Computed values

Task: estimate the vdW-DF-cx result for HRhS2 (Pmn2_1) (-2% biaxial strain in the (010) plane).
Answer: energy relative to the unstrained cell 7.364 meV/atom and mean in-plane stress, positive in tension -3.773 GPa

Task: estimate the PBEsol result for B3P2Sb (Imm2) (+1.2% uniaxial strain along [100]).
Answer: volume 13.5 Å³/atom

Q: What does vdW-DF give for ZrTiN (Cmmm)?
A: The formation energy is -1.40 eV/atom.

Q: What does GW (G₀W₀@PBEsol) give for CdZn5S6 (P-4m2)?
A: The calculated band gap is 2.82 eV.

Task: estimate the HSE06 result for Ti2Cr2CN (Imma).
Answer: calculated band gap 0.00 eV

Q: What does HSE06 give for Cu2CdSiSe2Te2 (C2)?
A: The calculated band gap is 1.36 eV.

Task: estimate the HISS result for tungsten trioxide (Im-3) (remark: doubtful).
Answer: calculated band gap 2.36 eV
As measured, WO3 (monoclinic, P21/c) has a band gap of 2.8 eV.

Q: What does r²SCAN give for Al3B2P3As2 (R3m)?
A: The formation energy is -0.31 eV/atom.

Task: estimate the HSE06 result for HfNiRhIn (F-43m).
Answer: lowest optical phonon at the zone centre (negative if imaginary) 115.0 cm⁻¹

Q: What does BEEF-vdW give for Y6Pd2Li3Ag (I4mm)?
A: The density of states within about 0.4 eV of the Fermi level is 0.944 states/eV per atom and the energy of mixing from Y3PdAg2 and Y3PdLi2 in the P4/mmm structure is -6.826 meV/atom.

Task: estimate the r²SCAN result for PdFe8 (I4/mmm).
Answer: volume 12.2 Å³/atom

Q: What does r²SCAN give for CdSiPSb (I2_12_12_1)?
A: The density is 4.776 g/cm³, the mean distance to the nearest neighbour is 2.445 Å, the lattice constant a is 5.904 Å, the lattice constant b is 6.126 Å, the lattice constant c is 11.28 Å and the mean distance from the Sb site to its 4 nearest neighbours is 2.662 Å.

Q: What does PBEsol on HSE06 bands + SOC give for AgAlSe2 (P-4m2) (+1.2% biaxial strain in the (001) plane)?
A: The electron mobility at 300 K (mean over directions) is 616.6 cm²/(V s), the electron mobility at 300 K (in the strained plane, on average) is 624.0 cm²/(V s), the electron mobility at 300 K (normal to the strained plane) is 601.9 cm²/(V s), the hole mobility at 300 K (mean over directions) is 43.79 cm²/(V s), the hole mobility at 300 K (in the strained plane, on average) is 42.02 cm²/(V s) and the hole mobility at 300 K (normal to the strained plane) is 47.32 cm²/(V s).

Task: estimate the rVV10 result for W2Zr2S7Se (P3m1).
Answer: density of states within about 0.4 eV of the Fermi level 0.289 states/eV per atom, shear modulus (Hill average) 21.31 GPa, Young's modulus (Hill average) 55.93 GPa, elastic constant C11 150.4 GPa, elastic constant C12 65.32 GPa and elastic constant C13 11.25 GPa

Q: What does r²SCAN give for In2Al3As3Bi2 (R3m)?
A: The calculated band gap is 0.00 eV.

Task: estimate the MACE-MPA-0 (machine-learned potential) result for Cs2Ag2SeTe (P-6m2).
Answer: shear modulus (Hill average) 12.49 GPa, Young's modulus (Hill average) 31.33 GPa, elastic constant C11 54.07 GPa, elastic constant C12 23.19 GPa, elastic constant C13 8.62 GPa and elastic constant C33 24.10 GPa

Q: What does PBEsol give for RbZn4P2As (P4/mmm)?
A: The lowest optical phonon at the zone centre (negative if imaginary) is -58.02 cm⁻¹.

Q: What does r2SCAN+D3(BJ) give for MoVS2Se2 (P3m1) (at 3 GPa)?
A: The lowest optical phonon at the zone centre (negative if imaginary) is 37.75 cm⁻¹.

Q: What does optB88-vdW give for Ag2GaBS4 (I-4)?
A: The calculated smallest direct gap is 1.732 eV.

Q: What does PBEsol give for Y2Ag2SeS3 (Cm)?
A: The longitudinal speed of sound in a polycrystal is 4.079 km/s, the transverse speed of sound in a polycrystal is 2.065 km/s and the elastic Debye temperature is 242.1 K.

Q: What does PBEsol give for Y6AlGaSe4 (C2/m)?
A: The longitudinal speed of sound in a polycrystal is 4.918 km/s, the transverse speed of sound in a polycrystal is 2.830 km/s and the elastic Debye temperature is 325.1 K.

Q: What does PBEsol give for Ru2RhPt (P2/m)?
A: The formation energy is 0.06 eV/atom.

Task: estimate the r²SCAN result for NiAuBi3 (P2_1/m) (+6.75% shear strain between [010] and [001]) (remark: without LO-TO splitting).
Answer: highest zone-center phonon 205 cm-1

Task: estimate the GFN1-xTB (tight binding) result for Mo3S3Se2Te (P3m1) (remark: doubtful: it relaxed to a cell whose proportions differ from the given one's by over 8%).
Answer: volume 18.7 Å³/atom